Computed values

[DFT-PBE] zinc-blende Si0.5Sn0.5: Hill shear modulus = 37.21 GPa, Young's modulus (Voigt–Reuss–Hill average) = 91.18 GPa, elastic tensor component C11 = 91.22 GPa, elastic tensor component C12 = 37.38 GPa, elastic tensor component C44 = 46.21 GPa, νH = 0.225
[DFT-PBE] rock-salt FK, (0 0 1) slab, 5.3 Å thin film: theoretical band gap = 5.33 eV [lab value: bulk FK (rocksalt, Fm-3m): band gap = 10.9 eV (80 K, direct, Γ15(3/2)-Γ1 interband threshold, optical absorption)]
[DFT-PBE] C [R-3], (10-11) surface, 13.4 Å film, hydrogen-capped: electron affinity = 0.34 eV
[DFT-r2SCAN] ordered Mg0.25Zn0.75O [Cm, No. 8], (0 1 0) slab, 8.1 Å thin film: electron affinity = 3.90 eV
[MACE-MPA-0 (machine-learned potential)] ordered In0.5Al0.5N [R3m, No. 160], (11-20) slab, 8.3 Å thin film: surface formation energy = 1.33 J m-2
[DFT-PBEsol] CoPdNi, (11-20) film, about 8 Å thick, with Pt for the outermost Pd: work function = 4.91 eV
[PET-OMat-S+D3(BJ) (machine-learned potential)] zinc-blende SZn, (1 1 0) slab, 5.7 Å thin film: surface formation energy = 0.72 J m-2
[DFT-PBEsol] AsCsFe2Si [I4mm, No. 107]: net spin moment = 0.47 μB per atom